Calculated properties

We ran r2SCAN+rVV10 on C₁₆H₁₆O₁₄U (P-1) and found that its bulk modulus divided by modulus of rigidity is 2.13, its longitudinal wave velocity is 3.80 km/s, its v_t is 2.04 km/s, its mean sound velocity v_m is 2.28 km/s, its Debye characteristic temperature is 323 K and its minimum phonon thermal conductivity is 1.0 W/mK.

We ran r²SCAN on Ba₂ZrO₄ (Pbam) and found that its bulk modulus divided by modulus of rigidity is 2.38, its longitudinal wave velocity is 5.22 km/s, its v_t is 2.71 km/s, its mean sound velocity v_m is 3.04 km/s, its Debye characteristic temperature is 352 K and its minimum phonon thermal conductivity is 0.90 W/mK.

We ran r²SCAN on kappa-gallium oxide (Pna2₁) and found that its bulk modulus divided by modulus of rigidity is 2.62, its longitudinal wave velocity is 7.04 km/s, its v_t is 3.54 km/s, its mean sound velocity v_m is 3.97 km/s, its Debye characteristic temperature is 546 K and its minimum phonon thermal conductivity is 1.7 W/mK. Experimentally, Ga2O3 (C2/m) has a Debye temperature of 738 K.

We ran r²SCAN on CaYIn4 (Pmmm) (remark: metallic, and in good metals electrons carry most of the heat) and found that its bulk modulus divided by modulus of rigidity is 1.77, its longitudinal wave velocity is 3.84 km/s, its v_t is 2.18 km/s, its mean sound velocity v_m is 2.42 km/s, its Debye characteristic temperature is 244 K and its minimum phonon thermal conductivity is 0.52 W/mK.

We ran r²SCAN on SrZn₂InGe (I4mm) (remark: metallic, and in good metals electrons carry most of the heat) and found that its bulk modulus divided by modulus of rigidity is 1.71, its longitudinal wave velocity is 4.02 km/s, its v_t is 2.30 km/s, its mean sound velocity v_m is 2.56 km/s, its Debye characteristic temperature is 272 K and its minimum phonon thermal conductivity is 0.61 W/mK.

We ran r²SCAN on ZrTi₂AuC (P4/mmm) (remark: metallic, and in good metals electrons carry most of the heat) and found that its bulk modulus divided by modulus of rigidity is 1.56, its longitudinal wave velocity is 6.20 km/s, its v_t is 3.65 km/s, its mean sound velocity v_m is 4.04 km/s, its Debye characteristic temperature is 480 K and its minimum phonon thermal conductivity is 1.2 W/mK.

We ran r2SCAN+U on CuCo2(AsO4)2 (P-1) and found that its bulk modulus divided by modulus of rigidity is 2.14, its longitudinal wave velocity is 5.20 km/s, its v_t is 2.79 km/s, its mean sound velocity v_m is 3.12 km/s, its Debye characteristic temperature is 405 K and its minimum phonon thermal conductivity is 1.1 W/mK.

When Hf₄CoNiAs₂ (Pm) is calculated with r²SCAN (remark: metallic, and in good metals electrons carry most of the heat), the bulk modulus divided by modulus of rigidity is 1.71, the longitudinal wave velocity is 4.83 km/s, the v_t is 2.77 km/s, the mean sound velocity v_m is 3.08 km/s, the Debye characteristic temperature is 356 K and the minimum phonon thermal conductivity is 0.87 W/mK.

We ran r²SCAN on CaZnGe₂O₆ (C2/c) and found that its bulk modulus divided by modulus of rigidity is 1.99, its longitudinal wave velocity is 5.62 km/s, its v_t is 3.08 km/s, its mean sound velocity v_m is 3.44 km/s, its Debye characteristic temperature is 431 K and its minimum phonon thermal conductivity is 1.2 W/mK.

When ordered Hf₀.₅Ti₁.₅Rh (P4mm) is calculated with r²SCAN (remark: metallic, and in good metals electrons carry most of the heat), the bulk modulus divided by modulus of rigidity is 2.07, the longitudinal wave velocity is 5.50 km/s, the v_t is 2.98 km/s, the mean sound velocity v_m is 3.32 km/s, the Debye characteristic temperature is 392 K and the minimum phonon thermal conductivity is 1.0 W/mK.

We ran r²SCAN on LaCuAl (Pnma) (remark: metallic, and in good metals electrons carry most of the heat) and found that its bulk modulus divided by modulus of rigidity is 1.69, its longitudinal wave velocity is 4.14 km/s, its v_t is 2.38 km/s, its mean sound velocity v_m is 2.65 km/s, its Debye characteristic temperature is 286 K and its minimum phonon thermal conductivity is 0.65 W/mK.

We ran r²SCAN on Ge2ON2 (Cc) and found that its bulk modulus divided by modulus of rigidity is 1.60, its longitudinal wave velocity is 6.44 km/s, its v_t is 3.76 km/s, its mean sound velocity v_m is 4.17 km/s, its Debye characteristic temperature is 524 K and its minimum phonon thermal conductivity is 1.4 W/mK.